Computed values

According to DFT-LDA, the (101) surface of Ti5ZnSb2 (space group I4/mcm) (11.4 Å film) has a vacuum work function of 3.62 eV.
At the DFT (r2SCAN) level, the (001) surface of Y3AlSe2 (space group Immm) (12.7 Å film) shows a vacuum work function of 2.71 eV.
At the HISS level, K₆H₄ClF (space group #12) (remark: doubtful) shows a harmonic mean of the directional hole effective masses of 3.365 m₀.
According to hybrid DFT (HSE06), Mo on the Ir site (Mo_{Ir}) in CsCl-type IrAl (6.25% Mo) has a density of states N(E) averaged over approximately EF ± 0.4 eV of 0.144 states/eV per atom.